Computed values

DFT (r2SCAN) run on shimazakiite-4O (Ca2B2O5), (1 0 0) facet, top layer CaO2 (out of Ca2BO4), then B, half a layer of O, BO (out of Ca2BO4), Ca2O3 (out of Ca2BO4), B, half a layer of O, CaBO2 (out of Ca2BO4) and Ca2BO4, from the bulk band edges finished: electron affinity = 0.41 eV